Compound	Case	Functional	Remark	Apparent activation energy relative to the separated neutral dangling bond and gas-phase NH$_{3}$ [eV]	Final-state energy relative to the isolated neutral dangling bond and gas-phase NH$_{3}$ [eV]
threefold-coordinated Ge with a dangling bond, bonded to two Ge and one Si, near the interface of SiO$_{2}$ on strain-relaxed Si$_{0.25}$Ge$_{0.75}$(001)	0.5 Å into the Si0.25Ge0.75 from interface 2, total charge 0, reaction: Ge• + NH3 → Ge-NH2 + H	HISS	one path at one site in one model; the bonds that change differ from those named; the released atom ends up bonded, not free; an end point may not be fully relaxed; not checked against measurements	1.22	0.58
a Si dangling bond (backed by two Si and one O) near the interface of Al2O3 on Si(001)	0.6 Å into the Si from interface 2, the lower (001) face of Si against Al2O3, total charge 0, reaction: Si• + NH3 → Si-NH2 + H	HSE06 hybrid DFT	one path at one site in one model; the bonds that change differ from those named; the released atom ends up bonded, not free; not checked against measurements	0.88	-0.15